DFT results

a free-standing (111) film of 8 cation layers cut from polar orthorhombic (Pca21) ZrO2, polar axis c, with 1 × (OH⁻ added on the positive face and H⁺ added on the negative face) per 46 Å² cell by PBEsol on r2SCAN+rVV10 geometries (remark: not checked against measurements) -> surface formation energy (mean of both faces, relative to the crystal and free H2O at 0 K) 0.9 J m⁻², E_rel w.r.t. monoclinic P21/c bulk and H₂O(g) at 0 K 218.5 meV per cation, relative energy of the parent bulk polymorph, referenced to bulk monoclinic P21/c 52.3 meV per cation, E(products) − E(reactants) per pair of charges put on the faces when the bare slab takes up H₂O -2.550 eV
isolated slab with 5 metal-atom layers built from bulk non-polar Pbcn HfO₂ in the (101) orientation, Miller indices referred to a 4.9 × 5.7 × 5.2 Å cell, clean surface by PBEsol on r2SCAN+rVV10 geometries (remark: not checked against measurements) -> surface formation energy (mean of both faces) 1.6 J m⁻², total energy relative to the bulk m-phase (P21/c) 973.0 meV per cation, relative energy of the parent bulk polymorph, referenced to bulk monoclinic P21/c 133.1 meV per cation, magnitude of the vacuum-level offset between the two faces 0.00 eV
a free-standing (001) film of 5 cation layers cut from non-polar orthorhombic (Pbcn) Hf0.5Zr0.5O2, indexed on a 5.0 × 5.7 × 5.2 Å cell, Hf and Zr in alternate planes, bare by LDA on r2SCAN+rVV10 geometries (remark: not checked against measurements) -> surface formation energy (mean of both faces) 1.8 J m⁻², total energy relative to the bulk m-phase (P21/c) 832.8 meV per cation, relative energy of the parent bulk polymorph, referenced to bulk monoclinic P21/c 194.3 meV per cation, magnitude of the vacuum-level offset between the two faces 0.00 eV